Simulation summary

RhO2 (space group P42/mnm) (at 1.5 GPa) was studied in DFT-PBEsol, where its resistivity times mean free path, ρλ (along c) equals 11.95 10⁻¹⁶ Ω m².

Within DFT-PBEsol, beryllium (space group P63/mmc) (at 2.5 GPa) is found to have a resistivity times mean free path, ρλ (along c) of 25.45 10⁻¹⁶ Ω m².